{"formula": "(101) surface of α-cristobalite SiO2 with 4.9 F/nm²", "case": "ligand transfer F* + SiHCl(CH3)2 → H* + SiFCl(CH3)2, which hands H to a top Si atom (originally bonded to 3 O and 1 F), cell area 1.63 nm²", "xc": "HSE06-D3(BJ)//r2SCAN+rVV10", "remark": "r2SCAN+rVV10 missed its lab check on barriers", "Ea from the adsorbed state [eV]": 1.79, "relative energy of the transition state, with the separated reactants as zero [eV]": 1.33, "reverse barrier height referenced to the adsorbed products [eV]": 1.80, "overall energy barrier, desorption included (largest energy rise from any state to any later state) [eV]": 1.79}
{"formula": "monoclinic HfO2", "sg": "No. 14", "case": "O vacancy defect complexed with substitutional Y on the Hf site, O site type: 3 × Hf at mean 2.08 Å, spin polarization 0 μB at q = -1 and 1 μB at q = -2", "xc": "HSE06", "remark": "the pair isn't bound at some charges; from an extrapolated curve; such barriers missed their lab check, and real ones can be far lower", "ΔEb for e⁻ capture (Marcus), initial charge state -1 [eV]": 0.13}